dimerized Si(100) slab (2×1 reconstruction, one terminal H per dimer atom), band of the bend of CH bonded to two C (mixed with the C-C stretch of CH bonded to two C; the 4th highest in wavenumber of 9 such; one mode per cell) at the reacting site after the step Si-H* + SiPh(OMe)3 → Si-SiPh(OMe)2* + MeOH, lateral cell size 1.2 nm² by DFT-PBEsol (remark: not checked against measurements; the product may have lower forms; rough, from few k-points) -> infrared intensity (per cell, summed over both in-plane directions) 3.7 km/mol